DFT results

[ωB97M-V//ωB97X-D3(BJ)] gaseous Co(EtCp)Cl: ground-state spin multiplicity = 4
[ωB97M-V//ωB97X-D3(BJ)] gaseous Pt(HCOO)F5: ground-state spin multiplicity = 3